Calculated properties

Compound  Space group  System  Theory  Remark  Mean electron effective mass [m_e]
MgCl2  P42/mnm  +2% biaxial strain in the (001) plane, other dimensions held  PBEsol+D3  -  0.36
Li₄AuCuSb₂  R3m, no. 160  -  mBJ  doubtful  0.21
CsCl-type RbBr  Pm-3m  +2.25% uniaxial strain along [110]  GGA-PBEsol  -  0.31
magnesium titanate  R3m, no. 160  -  GGA-PBEsol  -  0.43
SnGeSi4N8  Pm  -3% biaxial strain in the (001) plane, other dimensions held  GGA-PBE  -  0.50
SnGeSi₂O₈  Pm, no. 6  -  GGA-PBEsol  -  0.32
LaSi₂NbO₈  I4̄m2, no. 119  +0.8% isotropic strain within the (100) plane  GGA-PBE  doubtful: the k-points may have missed a band edge, or a crossing of bands  3.65
MgSnTa₂O₈  Amm2, no. 38  +1% isotropic strain within the (010) plane  r²SCAN  -  1.12
Ga6P4SbAs  Pm  -2.4% biaxial strain in the (001) plane  GGA-PBEsol  doubtful  0.17
Cd₂Zn₂S₃Se  R3m, no. 160  uniaxial strain ε = +1.5% along [0001]  r²SCAN+D3(BJ)  -  0.15
In₂ScGa₂AlN₆  Cm, no. 8  uniaxial strain ε = +0.5% along [001]  GGA-PBEsol  -  0.20
Ca₂ZrTiO₆  I4/m, no. 87  -  WC  doubtful  0.93
TiSO₅  Pnma, no. 62  +0.8% isotropic strain within the (001) plane  r²SCAN  doubtful  1.12
GeSi3O8  C2/m  +2% biaxial strain in the (010) plane  GGA-PBE  -  0.40
KSb2NbO6  P4mm  -  GGA-PBE  -  0.55
ordered Sn₀.₇₅Ge₀.₂₅O₂  C2/m, no. 12  -  r²SCAN  -  0.21
WSeTe  Cm, no. 8  -  optB88-vdW  -  0.63
TiSiC₂  P6₃mc, no. 186  shear strain of +2.25% between the [11̄00] and [0001] directions  GGA-PBEsol  -  0.36
Cs₂ScTlCl₆  Fm3̄m, no. 225  +1.6% equibiaxial strain in (001), other strain components zero  DFT-LDA  -  1.28
ordered Mo₀.₅W₀.₅S₂  -  isolated sheet, +4.5% in-plane uniaxial strain perpendicular to the shortest lattice vector  RPBE  -  0.36
La₂AlTaO₇  Cmmm, no. 65  -  GGA-PBE  -  0.28
GaBP₂  R3m, no. 160  -  PBE+D3(BJ)  -  0.33
ordered Na₀.₅Li₀.₅S  P6₃/mmc, no. 194  uniaxial strain ε = +0.8% along [11̄00]  RPBE  doubtful: the differences between the cells may be largely numerical noise or rounding  0.44
ordered Ge₁.₅Si₁.₅N₄  C2, no. 5  +2% equibiaxial strain in (010), other strain components zero  GGA-PBEsol  -  0.32